{"compound": "4-layer MoS2 with AbA CaC AcA CaC stacking", "system": "stacking notation starts at the bottom, capitals mark anions", "method": "optB86b-vdW", "remark": "not checked against measurements", "VB edge position relative to E_vac on the upper side [eV]": -5.531, "EC − E_vac,top [eV]": -4.517}
{"compound": "a 4-layer stack of BN in Ab Ca Ac Cb stacking", "system": "sites lettered from the bottom, anions in capitals", "method": "rev-vdW-DF2", "remark": "not checked against measurements", "VB edge position relative to E_vac on the upper side [eV]": -5.922, "EC − E_vac,top [eV]": -1.613}
{"compound": "few-layer WSe2 with 4 layers stacked as AbA–CaC–AbA–BcB", "system": "stacking notation starts at the bottom, capitals mark anions", "method": "rev-vdW-DF2 with spin-orbit coupling", "remark": "not checked against measurements", "Ev(K) vs. top-surface vacuum level [eV]": -5.085, "proportion of the valence-band-edge state localised in layer 1 from the bottom [%]": 0.00, "proportion of the valence-band-edge state localised in layer 2 from the bottom [%]": 0.00, "proportion of the valence-band-edge state localised in layer 3 from the bottom [%]": 1, "proportion of the valence-band-edge state localised in layer 4 from the bottom [%]": 99, "CBM energy at 0.56 of the distance from Γ to K, referenced to the top-surface vacuum level [eV]": -4.174}
{"compound": "a 5-layer stack of WS2 in AbA BcB CaC BcB AbA stacking", "system": "sites lettered from the bottom, anions in capitals", "method": "rev-vdW-DF2 with spin-orbit coupling", "remark": "not checked against measurements", "absolute Γ-point VBM position (referenced to the vacuum above) [eV]": -5.269, "proportion of the valence-band-edge state localised in layer 1 from the bottom [%]": 4, "proportion of the valence-band-edge state localised in layer 2 from the bottom [%]": 24, "proportion of the valence-band-edge state localised in layer 3 from the bottom [%]": 44, "proportion of the valence-band-edge state localised in layer 4 from the bottom [%]": 24, "proportion of the valence-band-edge state localised in layer 5 from the bottom [%]": 4}
{"compound": "a 3-layer stack of MoSe2 in AbA CaC AbA stacking", "system": "sites lettered from the bottom, anions in capitals", "method": "LDA", "remark": "not checked against measurements", "VB edge position relative to E_vac on the upper side [eV]": -5.260, "EC − E_vac,top [eV]": -4.322}